Calculated properties

PBEsol ΔSCF on r²SCAN+rVV10 geometries run on Ru(0001), with a quarter layer of O in hcp hollows (2×2), surface Ru atom (bonded to H and 9 Ru, and to C of the adsorbate; 1.2 Å below the adsorbate-free surface's top heavy atom) beside reacted AlHMe2 (split into CH4Al (on O and Ru) and CH3 (on Ru)), coverage 0.99 per nm² (remark: its lab check passed, but had no case like this; other products may be lower) finished: Ru 3d5/2 XPS peak position on a Fermi-referenced binding-energy scale calibrated with one measured line = 279.68 eV, Ru 3d5/2 core-level shift with respect to the substrate line = -0.32 eV
r²SCAN ΔSCF on r²SCAN+rVV10 geometries run on clean RuAl(110) slab, surface Ru atom (bonded to 6 Al and 4 Ru, and to Cl of the adsorbate; level with the adsorbate-free surface's top heavy atom; one of 3 alike) beside reacted WOCl4 (split into Cl3OW (on Al and Ru) and Cl (on Al and Ru)), coverage 1.00 per nm² (remark: its lab check passed, but had no case like this; its calibration, in a metal, may not carry over; other products may be lower) finished: Ru 3d5/2 XPS peak position on a Fermi-referenced binding-energy scale calibrated with one measured line = 278.61 eV